Formula, Symmetry, System, Method, Result, expt.
ordered Rb0.5K0.5MnF3, "Fm-3m, cubic", -, r2SCAN+U, crystallographic density Dx 3.87 g/cm³, -
K3AuZn2As3, "P-62m, hexagonal", -, PBE, crystallographic density Dx 4.41 g/cm³; energy relative to the most stable decomposition products 45 meV per atom; cohesive energy (E_coh) 2.29 eV atom⁻¹; DOS at EF 0.28 per eV per atom, -
LiCoBe4, "F-43m, cubic", no spin, r2SCAN, crystallographic density Dx 3.22 g/cm³; cohesive energy (E_coh) 3.56 eV atom⁻¹; DOS at EF 0.732 per eV per atom, -
ScMn2Fe4Ga2Ge2Si2, "Immm, orthorhombic", -, r2SCAN, crystallographic density Dx 6.88 g/cm³; cohesive energy (E_coh) 4.32 eV atom⁻¹; DOS at EF 0.25 per eV per atom, -
MnV2O7, P21/c, -, r2SCAN+U, crystallographic density Dx 3.05 g/cm³; energy relative to the most stable decomposition products 25 meV per atom, -
Ce4NiPbSb3, Immm, -, r2SCAN, crystallographic density Dx 7.15 g/cm³; energy relative to the most stable decomposition products 61 meV per atom; cohesive energy (E_coh) 4.50 eV atom⁻¹; DOS at EF 0.83 per eV per atom, -
Cd2In2S5, "R3m, rhombohedral", no spin, r2SCAN+rVV10, crystallographic density Dx 4.73 g/cm³; cohesive energy (E_coh) 3.31 eV atom⁻¹, -
K2C2O4 (potassium oxalate), "Pbam, orthorhombic", -, r2SCAN+rVV10, crystallographic density Dx 2.50 g/cm³; cohesive energy (E_coh) 5.30 eV atom⁻¹, -
AgCoF3, "C2/m, monoclinic", -, r2SCAN+U, crystallographic density Dx 5.13 g/cm³; energy relative to the most stable decomposition products 56 meV per atom, -
KFe3SiO7, "P312, trigonal", -, r2SCAN, crystallographic density Dx 3.92 g/cm³; energy relative to the most stable decomposition products 68 meV per atom; cohesive energy (E_coh) 5.30 eV atom⁻¹, -
GdCuPb, P63/mmc, -, r2SCAN, crystallographic density Dx 10.29 g/cm³; energy relative to the most stable decomposition products 69 meV per atom; cohesive energy (E_coh) 4.00 eV atom⁻¹; DOS at EF 0.20 per eV per atom, -
Li3V5O8, "R-3m, rhombohedral", -, r2SCAN+U, crystallographic density Dx 4.56 g/cm³; energy relative to the most stable decomposition products 1 meV per atom, -
KRh2As2, "I4/mmm, tetragonal", -, r2SCAN, crystallographic density Dx 6.11 g/cm³; energy relative to the most stable decomposition products -123 meV per atom; cohesive energy (E_coh) 4.20 eV atom⁻¹; DOS at EF 0.29 per eV per atom, -
Na5AgO4, Cmcm, -, PBE, crystallographic density Dx 3.00 g/cm³; energy relative to the most stable decomposition products 146 meV per atom; cohesive energy (E_coh) 2.96 eV atom⁻¹; DOS at EF 0.49 per eV per atom, -
Ca2SiB7, Pmc21, -, r2SCAN, crystallographic density Dx 2.65 g/cm³; energy relative to the most stable decomposition products 25 meV per atom; cohesive energy (E_coh) 5.68 eV atom⁻¹; DOS at EF 0.13 per eV per atom, -
SnClF, R-3, -, r2SCAN+rVV10, crystallographic density Dx 4.17 g/cm³; cohesive energy (E_coh) 3.66 eV atom⁻¹, -
Li7Ag5Se6, "C2, monoclinic", -, r2SCAN, crystallographic density Dx 5.04 g/cm³; energy relative to the most stable decomposition products 15 meV per atom; cohesive energy (E_coh) 3.13 eV atom⁻¹, -
KFe5O6, "P1, triclinic", -, r2SCAN+U, crystallographic density Dx 5.21 g/cm³; energy relative to the most stable decomposition products 72 meV per atom; DOS at EF 0.21 per eV per atom, -
MgAl2Se4, "P3m1, trigonal", -, r2SCAN, crystallographic density Dx 4.01 g/cm³; energy relative to the most stable decomposition products 53 meV per atom; cohesive energy (E_coh) 3.83 eV atom⁻¹, -
Cs2BeTe2, "Ibam, orthorhombic", -, r2SCAN+rVV10, crystallographic density Dx 4.50 g/cm³; energy relative to the most stable decomposition products -37 meV per atom; cohesive energy (E_coh) 3.09 eV atom⁻¹, -
TaMo2B3, "Cmcm, orthorhombic", -, PBE, crystallographic density Dx 10.47 g/cm³; energy relative to the most stable decomposition products 2 meV per atom; cohesive energy (E_coh) 7.20 eV atom⁻¹; DOS at EF 0.35 per eV per atom, -
Pa (protactinium), "R-3m, rhombohedral", -, optB86b-vdW, crystallographic density Dx 15.45 g/cm³; DOS at EF 2.316 per eV per atom, "Pa (alpha, body-centred tetragonal, I4/mmm): density = 15.37 g/cm³"
BaMnCl4, "Cmc21, orthorhombic", -, r2SCAN+U+rVV10, crystallographic density Dx 3.50 g/cm³; energy relative to the most stable decomposition products 24 meV per atom, -
Ti6OsSi, "Pm-3, cubic", -, r2SCAN, crystallographic density Dx 6.68 g/cm³; cohesive energy (E_coh) 5.51 eV atom⁻¹; DOS at EF 0.67 per eV per atom, -